Calculated properties

crystal & space group & case & theory & remark & surface energy [J/m²] \\
\hline
Mg3Pt2PdGa3 & P-62m & (10-10) surface, 18.1 Å film & SevenNet-0 (machine-learned potential) & - & 1.12 \\
SrZn$_{2}$Sn$_{2}$(010) surface & P2$_{1}$/m & 6.8 Å thick film & HSE06 & doubtful: it includes the strain energy of another functional's geometry & 0.64 \\
Heusler YCu$_{2}$In(110) surface & - & 6.9 Å thick film & PBEsol & - & 1.38 \\
HfTaC$_{2}$(101) surface & P4/nmm & 9.0 Å thick film & optB88-vdW & doubtful: it includes the strain energy of another functional's geometry & 3.98 \\
Hf6VZn5 & Cmmm & (010) surface, 13.9 Å film & PBEsol & - & 1.80 \\
Ti4Al & Imma & (100) surface, 8.8 Å film & mBEEF & doubtful: it includes the strain energy of another functional's geometry & 1.97 \\
Fe3GaAl2 & P4/mmm & (110) surface, 8.1 Å film & HISS & doubtful: it includes the strain energy of another functional's geometry & 0.48 \\
Ta$_{2}$VW$_{3}$(110) surface & P4/mmm & 6.7 Å thick film & r2SCAN & - & 3.14 \\
B$_{5}$N$_{4}$P(100) surface & I$\bar{4}$ & 12.1 Å thick film & LDA & doubtful: it includes the strain energy of another functional's geometry & 4.05 \\
CaMg$_{2}$Rh(010) surface & Pnma & 3.9 Å thick film & HISS & doubtful: it includes the strain energy of another functional's geometry & 0.74 \\
CaCu2GeS4 & I-42m & (100) surface, 11.6 Å film & PET-OMat-S+D3(BJ) (machine-learned potential) & - & 0.81 \\
Zr2V3Ru & P63/mmc & (10-10) surface, 13.6 Å film & SG4 & doubtful: it includes the strain energy of another functional's geometry & 2.54 \\